According to DFT-r2SCAN, the (010) surface of NaMgScTeSe2 (Imm2) has an E$_{surf}$ of 0.3 J m⁻².

At the DFT-r2SCAN level, the (0 1 0) face of orthorhombic PtPdSe$_2$ (#47) shows an E$_{vac}$ − E$_F$ of 5.5 eV.

According to r2SCAN+U, MgMnO2 (R-3m) has an atomic volume of 10 Å³ per atom.

At the r2SCAN+rVV10 level, Re2AlB2 (Cmmm) shows an atomic volume of 11 Å³ per atom.

According to Boltzmann equation in r2SCAN+U, cubic Mn$_4$B$_6$O$_{13}$ (#217) (temperature: 300) has a mean fractional linewidth ⟨Γ/ω⟩ at T = 300 K from the r2SCAN+U phonon Boltzmann equation of 1.00 % and a relative contribution of phonon coherences to the lattice thermal conductivity at 300 K (BTE, r2SCAN+U) of 3.00 %.

At the Meep, on r2SCAN level, tetragonal Ru$_4$Fe$_8$Ta$_{11}$Hf$_2$Sr$_5$Sb$_{13}$S$_5$ (#115) (gap: HSE06, wavelength: 365, period: 100, width: 30, height: 150) shows an ER of the wire-grid polarizer (WGP) at 365 nm of 33.2 dB and a wire-grid polarizer transmittance at 365 nm of 64 %.

At the DFT-r2SCAN level, CuPt-ordered InAs$_{0.5}$P$_{0.5}$ (#160) (temperature: 300) shows a phonon thermal conductivity κ$_{ph}$ in the direction where it is highest, from the Boltzmann equation with r2SCAN at 300 K of 35.37 W m-1 K-1, an isotopically pure average lattice thermal conductivity at 300 K (r2SCAN, BTE) of 35.38 W m-1 K-1, a 4ph share of heat-carrying phonon scattering at T = 300 K in r2SCAN of 27 %, a κ-weighted median phonon MFP (r2SCAN, BTE, 300 K) of 885.8 nm, a lattice thermal conductivity along the a axis at 300 K from the Boltzmann transport equation with r2SCAN of 35.37 W m-1 K-1 and a κ$_L$ along b at 300 K (r2SCAN, phonon BTE) of 35.37 W m-1 K-1.

At the AMSET without the carriers' screening of phonons (r2SCAN's bands fitted to HSE06's, with spin-orbit coupling) level, tetragonal HgMg$_2$Te$_3$ (#119) (temperature: 900, bands: hse06, carriers: holes, doping: 19) shows a p-type carrier mobility at 900 K computed with AMSET of 5 cm²/(V s), a hole drift mobility along the second-best axis at T = 900 K from AMSET of 6 cm²/(V s), a relative contribution of polar optical phonons to hole scattering in the pure crystal at 900 K of 96 %, an intrinsic hole–polar-phonon scattering rate at 900 K of 370.7 per ps, an AMSET carrier mobility at a p-type doping level of 10¹⁹ cm⁻³ and T = 900 K of 5 cm²/(V s) and an electrical conductivity σ computed with AMSET for 10¹⁹ cm⁻³ hole doping at 900 K of 8 S/cm.

At the DFT-r2SCAN level, tetragonal Sc$_4$O$_5$F$_2$ (#108) shows a formation energy from the elements of -3.9 eV per atom.

According to r2SCAN with the gap of HSE06, with independent particles, orthorhombic GaCdAgTeSe$_2$ (#20) has a film extinction coefficient at 248 nm of 1.45 and a film RI at 248 nm of 2.77.

According to r2SCAN+rVV10, Ag2 Be1 Ge1 Te4 (I-4) has a ρ$_{calc}$ of 5.94 g cm⁻³, a ΔE vs. competing phases of 1 meV atom⁻¹ and an E$_{coh}$ of 3.20 eV per atom.

According to r2SCAN's bands fitted to HSE06's (with spin-orbit coupling), orthorhombic InBiTe (#62) (temperature: 600, bands: hse06, carriers: electrons, doping: 19) has an E$_g$ of the adopted band structure in HSE06 with spin-orbit interaction of 0.28 eV.

According to phonons alone in r2SCAN, at 300 K, hexagonal TaHfMgN$_3$ (#187) has an electron λ$_{mfp}$ (300 K, r2SCAN) of 4.0 nm.

At the Boltzmann equation in r2SCAN+U, with O's mass set to 4 level, orthorhombic VO (#59) (temperature: 300, mass of: O, mass: 4.0) (remark: without scattering by spins) shows a b-axis κ$_L$ at 300 K (r2SCAN+U, phonon BTE, one element's mass altered) of 121.36 W m-1 K-1 and a lattice thermal conductivity along the c axis at 300 K (BTE, r2SCAN+U, one element's mass altered) of 92.04 W m-1 K-1.

According to r2SCAN, for the best-conducting or the mean polarisation, RbK3Si8 (P6/mmm) has a lowest plasmon energy (best-conducting or mean polarization) of 1.92 eV.

At the DFT-HSE06 level, sulvanite-type TaCu$_3$Se$_4$ (#215) shows a computed direct gap E$_g$^dir of 3.10 eV, a ρ$_{calc}$ of 6.00 g cm⁻³ and a ΔE vs. competing phases of -127 meV atom⁻¹.

According to DFT-HSE06, tetragonal SnZnN$_2$ (#115) has a net magnetization of 0.0 μB per atom.

According to DFT-r2SCAN, orthorhombic TiZr$_2$B$_6$ (#55) has an atomic volume of 10 Å³ per atom.

At the Meep, on r2SCAN level, hexagonal Nb$_{15}$Si$_4$N$_{21}$ (#187) shows an ER of the wire-grid polarizer (WGP) at 248 nm of 44.6 dB and a wire-grid polarizer transmittance at 248 nm of 42 %.

According to DFT-r2SCAN, hexagonal Nb$_6$InN$_3$ (#194) has a bulk modulus K of 207 GPa.

According to DFT-PBEsol, rhombohedral Zr$_3$B$_4$N (#166) has a bulk modulus K of 254 GPa.

According to DFT-r2SCAN, tetragonal Lu$_5$CN$_4$ (#87) has a shear modulus G of 132 GPa and an E of 317 GPa.

According to r2SCAN+rVV10, from the Fermi surface, BiSb (I4mm) has a mean plasma energy ħω_p of 1.68 eV.

According to r2SCAN+rVV10, rhombohedral CrCuS$_2$ (#166) has a net magnetization of 0.0 μB per atom.